When monoclinic SnGeSeTe (P21/m) is calculated with DFT-LDA (remark: doubtful), the electron effective mass is 0.18 mₑ.
We ran DFT-LDA on monoclinic Ga4N3Cl3 (Cm) and found that its electron effective mass is 0.28 mₑ.